orthorhombic InCoV₂ in Immm / r²SCAN / mean atomic volume: 14 Å³/atom
Cs2MnF2I4 in I4/mmm / r²SCAN / electronic density of states near the Fermi level (within about 0.2 eV): 0.187 states/eV per atom / spin polarisation near the Fermi level: 32.32 % / largest local magnetic moment (spin contribution): 3.304 Bohr magnetons